Calculated properties

We ran DD-PBE0 on HSE06 geometries on the F(O)–Ti(Hf) pair in o-HfO2 (Pca2_1) (charge 0, spin 1/2, on the O site with 3 Hf at a mean 2.10 Å, about C1 symmetry, nucleus: Hf with 7 O at 2.04 to 2.23 Å, 3.33 Å from the atom with the most spin) (remark: hardly checked against measurements for such a metal; the electron may be partly the host's own; the isotropic part lacks core polarization) and found that its isotropic ¹⁷⁷Hf hyperfine coupling a is 10.9 MHz and its axial ¹⁷⁷Hf hyperfine coupling b (A∥ = a + 2b) is -0.24 MHz.